At the LDA level, gadolinium-doped ZrO2, antipolar orthorhombic phase (Pbca), 6.25% of cation sites doped, 1.56% of oxygen sites vacant as compensation (ε_xx = ε_yy = -1% referred to the polar phase's (111) plane, this phase's own lowest-energy orientation, one SQS realization, Zr30Gd2O63) (remark: not checked against measurements) shows a shortest edge length of the pseudo-cubic unit cell of 4.995 Å, a second-longest pseudocubic lattice parameter of 5.048 Å and a longest edge of the pseudocubic cell of 5.200 Å.

At the rev-vdW-DF2 level, the reaction Ru(CH2CHCHCH2)(PhEt)* → Ru(CH2CHCHCH)(PhEt)* + H* on Ru(0001) precovered with 0.6 PhEt per nm² (1.59 nm² cell, PhEt: ethylbenzene) shows a length of the breaking C-H bond in the transition state of 1.55 Å, a magnitude of the TS imaginary frequency with the slab atoms held fixed of 823 1/cm, a q_Bader(ads) at the TS of -0.76 e and a ZPE difference between transition state and initial state of -0.21 eV.

At the RPBE level, Ru5 cluster on Ir(111) (lowest-energy isomer identified, without surface reaction) (remark: the same calculation in r2SCAN+rVV10 missed its lab check) shows a −E_form per atom of the adsorbed cluster, relative to isolated adatoms (positive = stable) of 0.62 eV, a detachment energy of one atom to an isolated adatom of 0.80 eV, an E_form per atom (vs. bulk metal) of 1.06 eV, an E_b/n relative to isolated gas-phase atoms (positive = bound) of 4.92 eV and a reaction energy for dissociation into adsorbed fragments of 3 and 2 atoms of 1.11 eV.

According to r2SCAN+rVV10, m-ZrO2 (space group P21/c) with substitutional Al at 6.25% and Si at 3.12% of cation sites plus charge-compensating vacancies at 1.56% of O sites (σ = 0, single SQS configuration, Zr29Al2SiO63) (remark: the monoclinic phase is strongly distorted) has an effective CN of Al of 5.2, a mean bond length of aluminum atoms of 1.929 Å, an effective CN of Zr of 6.3, a mean bond length of zirconium atoms of 2.124 Å, an effective CN of Si of 4.0 and a mean bond length of silicon atoms of 1.658 Å.

At the PBE0-D3(BJ) level, gaseous CF3Cl shows a total dipole moment of 0.37 D, a HOMO energy level of -10.08 eV, a theoretical HOMO–LUMO gap of 9.79 eV, a zero-point vibrational energy of 39.8 kJ/mol, a standard-state entropy at 298 K of 285 J/(mol K) and a harmonic frequency of the strongest IR band of 1232 1/cm.

At the r2SCAN+rVV10 level, an inhibitor layer of butanethiol (bound by BuSH + NH2* → C4H9S* + NH3) on aminated monoclinic HfO2(001), with 3.8 bridging NH2 and 3.8 bridging OH per nm² (1.06 nm² cell, 0.9 molecules per nm²) (remark: the slab has a lower form) shows a fraction of surface area covered by the molecules' vdW spheres of 0.31, a widest opening diameter of 6.7 Å and a mean h_top of the molecules, measured from the surface of 3.8 Å.

At the rev-vdW-DF2 level, an atomic Cl adlayer on the Mo/Si-terminated (110) surface of tetragonal MoSi2 (1.25 nm² of surface per periodic cell) (remark: not checked against measurements; the surface itself rearranges) shows an adlayer formation energy per adsorbate at 12.0/nm², with gas-phase Cl2 as the reference state of -1.44 eV.

According to GGA-PBEsol, Si substituting for Ru at the Σ5 (310)[001] symmetric tilt grain boundary in CsCl-type RuAl (1.18 solute atoms per nm²) (remark: not checked against measurements) has a segregation energy at the most favorable site relative to the corresponding bulk RuAl site, negative if segregating of -1.66 eV.

At the rev-vdW-DF2 with spin-orbit coupling level, 1L-PtS2 on polar 1L-Ga2S3 (α-In2Se3 type) (1×1 PtS2 on the octahedral side of a 1×1 polar layer, the latter strained to match with its dipole pointing away from the interface) (remark: not checked against measurements) shows a theoretical band gap E_g of 1.03 eV.

At the HSE06//r2SCAN+rVV10 level, the reaction O(surface) + 2 HF(g) → 2 F(surface) + H2O(g) on originally bare (0001) face of alpha-Al2O3 with 10.2 oxygen atoms removed per square nanometer and 2 F put in place of each (simulation cell with a 1.37 nm² cross-section parallel to the surface) (remark: not checked against measurements; a rebuilt layer, which a real surface needn't reach) shows a coverage-averaged reaction energy, 0 → this coverage of -1.90 eV and an average reaction energy from 7.3 per nm² to this coverage of -1.33 eV.

According to r2SCAN+rVV10, the reaction H2(g) → H* + H* (dissociative adsorption) at the two atoms of one dimer (bare As and bare As) on GaAs(001)-β2(2×4), clean (outermost-layer dimer, 2.55 nm² slab cell) (remark: this method missed its lab check on barriers) has a barrier height referenced to the adsorbed state of 2.59 eV, a transition state energy with respect to the isolated reactants of 2.50 eV, an E_a,rev of 1.48 eV and an energetic span of the reaction path (largest rise from any state to a later one) of 2.59 eV.

At the ωB97X-D3(BJ) level, gaseous Fe(acac)⁻ (quintet, anion of: (acetylacetonato)iron) shows a Hirshfeld charge of the iron atom of -0.47 e, a Hirshfeld charge on the 2,4-pentanedionato ligand of -0.54 e, a spin population (Hirshfeld) of the iron atom of 3.92 and a Hirshfeld spin population on the acetylacetonato ligand of 0.08.

At the B2GP-PLYP-D3(BJ)//ωB97X-D3(BJ) level, gaseous GaH2I (name: dihydridoiodogallium) shows a vertical IP of 9.56 eV.

At the r2SCAN+rVV10 level, an antiparallel bilayer of SnSe2 on GaSe in AbbA BaC stacking (sites lettered from the bottom, anions in capitals, strained to a common lattice) (remark: not checked against measurements) shows a highest valence-band energy minus the top-side vacuum energy, at 0.21 of the way from the Γ point to the K point of -5.966 eV, a fraction of the VBM state localized on layer 1 from the bottom of 87 %, a fraction of the VBM state localized on layer 2 from the bottom of 13 %, a vacuum-aligned CBM at M (top-side vacuum reference) of -5.220 eV, a layer-projected weight of the conduction band minimum (CBM) on layer 1 from the bottom of 3 % and a layer-projected weight of the conduction band minimum (CBM) on layer 2 from the bottom of 97 %.

According to r²SCAN, a single F-for-O substitution in a low-density model of amorphous InGaZnO4 at 4.75 g/cm³ (charge -1, as a fluoride ion, with two electrons trapped near it, with F bonded to Ga at 1.89 Å, Zn at 2.44 Å, In at 2.60 Å) (remark: a learned potential made the glass; in a larger cell the conduction band may take its electrons) has a highest harmonic LVM wavenumber of the defect in a rigid host of 406 1/cm and a net Bader charge of that fluorine atom of -0.81 e.

According to r2SCAN+rVV10, the reaction Si3H8 → SiH2(SiH3)* + SiH3* (opening one of the surface's Si-O bonds) on dried amorphous SiO2, with strained, exposed Si and 1.4 free OH per nm² (1.45 nm² cell) (remark: one patch of a glass that a learned potential made; the slab has a lower form) has a d_TS(Si–O) of the bond formed in the reaction of 2.20 Å, a Si-Si separation at the saddle point (bond formed in the reaction) of 2.61 Å, a transition-state distance of the cleaved Si-Si bond of 2.56 Å, a d_TS(O–Si) of the bond cleaved in the reaction of 1.78 Å and a TS imaginary frequency (lower bound) of 202 1/cm.